Calculated properties

PET-MAD (a learned potential) run on a Σ3(111) grain boundary in Mo, second form, with its roomy atom taken out finished: segregation energy per defect = 0.135 eV, boundary energy = 3.45 J/m², excess volume = 0.545 Å
PET-MAD (a learned potential) run on Σ13(320) grain boundary in Mo with a vacancy at the loose site and substitutional S at the tight site finished: segregation energy per defect = -1.02 eV, excess volume = 0.774 Å
HSE06 with spin–orbit coupling run on As-for-Si substitution at plane 5, site 1 (4-fold coordinated by Si) in wide sample 1 of the a-Ti0.50Si0.50-on-Si contact finished: segregation energy from the bulk = -0.393 eV, shift of the electron barrier = -0.436 eV
PET-MAD (a learned potential) run on Σ13(510) W grain boundary co-doped with P in interstitial position 1 and S on the open W site finished: segregation energy per defect = -2.89 eV, excess volume = 1.26 Å
r2SCAN (VASP, relaxed) run on In-doped a-Ti0.50(Si,Ge)0.50/Si0.5Ge0.5 contact (wide sample 1, dopant on Si site 1 in plane 3, coordination: 2 Ge + 2 Si) finished: segregation energy from the bulk = -0.179 eV, shift of the electron barrier = 0.203 eV, volume added by the dopant = 7.21 Å³
the mean of r2SCAN and BEEF-vdW run on oxygen on Pt_ML/Re/Ta(110) finished: O adsorption energy at 1/4 ML = -1.63 eV, O adsorption energy from 1/4 to 1/2 ML = -0.507 eV, O adsorption energy from 1/2 to 1 ML = 0.495 eV, upright O vibration at 1/4 ML = 407 cm⁻¹, energy of swapping the top two layers under oxygen = -0.47 eV/atom
HSE06 (VASP, on relaxed structures) run on C hopping along Si¹⁺-O-Si⁴⁺ at a Si(110)/SiO2 interface, model A (across 8: Si-O-Si 135°) finished: formation energy relative to the atom in crystalline Si = 2.80 eV, energy change in the hop = 1.54 eV
PET-MAD (a learned potential, unrelaxed) run on Ga-for-Ge substitution at site 4 in plane 1 of the a-Ti0.62(Si,Ge)0.38-on-Si0.5Ge0.5 contact (coordination 5 Ti + 1 Ge + 1 Si, sample 4) finished: segregation energy from the bulk = 0.145 eV
HSE06 (VASP, free layers: 2, layers: 4) run on atomic oxygen on a +3% strained Nb(110) surface finished: O adsorption energy at 1/4 ML = -5.15 eV, change in work function at 1/4 ML = -0.23 eV
PET-MAD (a learned potential) run on (11-21) GB in Ru missing one atom each at its spacious site and its tight site finished: segregation energy per defect = -2.26 eV, boundary energy = 0.668 J/m², excess volume = 0.0374 Å
HSE06 (CP2K, on a learned potential's structure) run on Ge diffusion step along Si(0)–Ge–CH2 (Ge and CH2 occupying the Si(+3) and O positions, respectively) at entry 7 (2.42 Å Si–Si bond, 128° Si–O–Si angle) of the +4.0%-strained model G Si(110)–SiO2 boundary finished: formation energy relative to the atom in crystalline Si = 1.87 eV, energy change in the hop = -0.00371 eV
OrbMol (a learned potential, on PBE0 structures) run on pathway for GeHCl insertion into the H3Si-NH2 bond finished: binding energy of the complex = 83.50 kJ/mol, insertion barrier = 31.09 kJ/mol, reaction energy = -88.69 kJ/mol
r2SCAN (VASP, relaxed, force limit: 0.01) run on Ga substituting for Ge on the film side of the interface between Ge and amorphous Ti0.50Ge0.50 (sample 1, site 7, coordinated by 7 Ti and 1 Ge) finished: segregation energy from the bulk = 0.343 eV, shift of the electron barrier = 0.0138 eV, volume added by the dopant = 2.30 Å³
PET-MAD (a learned potential) run on Cu Σ11(113) grain boundary with C at interstitial sites 1 and 3 (4-fold supercell) finished: segregation energy per defect = -0.541 eV, boundary energy = -0.0663 J/m², excess volume = 0.424 Å
HSE06 hybrid DFT run on silicon jump along the CH2-Si⁴⁺-O linkage in model A of the interface between (001) silicon and SiO2 (CH2 in place of one oxygen atom, around site 7, Si-O-Si bond angles of 131° and 134°) finished: formation energy relative to the atom in crystalline Si = 4.79 eV, energy change in the hop = -1.34 eV, migration barrier = 0.885 eV
CCSD(T) (PySCF, jul-cc-pV(D+d)Z) run on insertion reaction AlF + ClH2Si–F → ClH2Si–AlF–F finished: binding energy of the complex = 18.64 kJ/mol, insertion barrier = 83.78 kJ/mol, reaction energy = -88.24 kJ/mol